Calculated properties

Formula & Symmetry & Theory & Result \\
\hline
Ba4RhO6 & I4/mmm, No. 139 & DFT-r2SCAN & mean Bader charge (Ba) 1.52 e; mean Bader charge (Rh) 1.57 e; mean Bader charge (O) -1.27 e \\
Sr2Ge2S5 & P21/c, No. 14 & DFT-r2SCAN & mean Bader charge (Sr) 1.58 e; mean Bader charge (Ge) 1.08 e; mean Bader charge (S) -1.06 e \\
Ca5Si2O8(CO3) & P21/c, No. 14 & DFT-r2SCAN & mean Bader charge (Ca) 1.62 e; mean Bader charge (Si) 3.30 e; mean Bader charge (C) 2.37 e; mean Bader charge (O) -1.55 e \\
zinc tantalate & P321, No. 150 & DFT-r2SCAN & mean Bader charge (Zn) 1.41 e; mean Bader charge (Ta) 3.05 e; mean Bader charge (O) -1.25 e \\
Rb2LiGdBr6 & Fm-3m & r²SCAN+rVV10 & mean Bader charge (Rb) 0.88 e; mean Bader charge (Li) 0.91 e; mean Bader charge (Gd) 1.98 e; mean Bader charge (Br) -0.78 e \\
ScTaSn & P4/nmm, No. 129 & DFT-r2SCAN & mean Bader charge (Sc) 1.48 e; mean Bader charge (Ta) 0.17 e; mean Bader charge (Sn) -1.65 e \\
Y6Au5Zn & Cmmm, No. 65 & DFT-r2SCAN & mean Bader charge (Y) 1.70 e; mean Bader charge (Au) -1.83 e; mean Bader charge (Zn) -1.04 e \\
CaY2Se2S2 & P2/m, No. 10 & r²SCAN+rVV10 & mean Bader charge (Ca) 1.51 e; mean Bader charge (Y) 1.99 e; mean Bader charge (Se) -1.37 e; mean Bader charge (S) -1.38 e \\
BaRh2Bi2 & Fddd & r²SCAN+rVV10 & mean Bader charge (Ba) 1.31 e; mean Bader charge (Rh) -0.60 e; mean Bader charge (Bi) -0.06 e \\
BeN6O14 & Fdd2, No. 43 & r²SCAN+rVV10 & mean Bader charge (Be) 1.76 e; mean Bader charge (N) 0.92 e; mean Bader charge (O) -0.52 e \\
Ba4US6 & R-3c, No. 167 & r²SCAN+rVV10 & mean Bader charge (Ba) 1.48 e; mean Bader charge (U) 2.05 e; mean Bader charge (S) -1.33 e \\
La2RhPd4Sb3 & P-4m2 & DFT-r2SCAN & mean Bader charge (La) 1.61 e; mean Bader charge (Rh) -0.48 e; mean Bader charge (Pd) -0.64 e; mean Bader charge (Sb) -0.07 e \\